At the DD-PBE0 on HSE06 geometries level, a titanium interstitial in wurtzite GaN (charge +3, spin 1/2, about Cs symmetry, nucleus: Ga with 4 N at 1.84 to 2.04 Å and 1 Ti at 2.51 Å, 2.51 Å from the atom with the most spin, mean of 2 alike) shows a nuclear quadrupole coupling constant (NQCC) of gallium-69 of -50.9 MHz and an integrated spin magnetization in the atom's Voronoi volume of 0.006 electrons. According to DD-PBE0 on HSE06 geometries, an indium vacancy in InGaZnO4 (P2/m) (Ga and Zn ordered in rows, charge -2, spin 1/2, on the In site with 6 O at a mean 2.19 Å, about Cs symmetry, nucleus: Ga with 5 O at 1.86 to 2.21 Å, 4.62 Å from the atom with the most spin, mean of 2 alike) has a nuclear quadrupole coupling constant (NQCC) of gallium-69 of -10.7 MHz and an integrated spin magnetization in the atom's Voronoi volume of 0.000 electrons. According to PBEsol on HSE06 geometries, arsenic at the oxygen position in beta-Ga2O3 (C2/m) (charge +2, spin 1/2, on the O site with 3 Ga at a mean 1.91 Å, about C1 symmetry, nucleus: Ga with 3 O at 1.80 to 1.84 Å and 1 As at 2.31 Å, 2.31 Å from the atom with the most spin) (remark: this charge is never the stable one) has a nuclear quadrupole coupling constant (NQCC) of gallium-69 of 20.5 MHz and an integrated spin magnetization in the atom's Voronoi volume of 0.008 electrons.